AgCu2Sn (space group Pmm2), -0.75% uniaxial strain along [001] by PBEsol → longest Ag–X distance (X = first-shell neighbor) 2.997 angstrom, ⟨ε⊥⟩ 0.275 %
AgAlO2 (space group Pna21) by PBEsol → longest Ag–X distance (X = first-shell neighbor) 2.481 angstrom